Calculated properties

formula & space group & case & method & result \\
\hline
CuGeNO & #26 & - & DFT-PBEsol & electron effective mass 0.52 m₀ \\
HgSnS & P21/m & (010) surface, 11.9 Å film & PBEsol+D3(BJ) & E$_{vac}$ − E$_{CBM}$ 4.17 eV \\